Computed values

PBE predicts that the 2H-gallium antimonide(11-20) surface (12.8 Å thick film) has a VBM depth below vacuum of 4.60 eV. Measurements on GaSb (F-43m) find an ionisation energy of 4.8 eV (photoemission threshold).
r²SCAN predicts that GaAlNP (Pmm2) has a cell parameter a of 3.487 Å, a unit-cell edge length b of 3.537 Å and a lattice parameter c of 4.906 Å.
PBEsol gives the (100) face of lautite (CuAsS) (16.9 Å thick film) a workfunction of 4.33 eV.
HSE06@PBE gives a freestanding sheet of CaH2O2 (P-3m1) (number of layers: 3) a VBM depth below vacuum of 6.22 eV.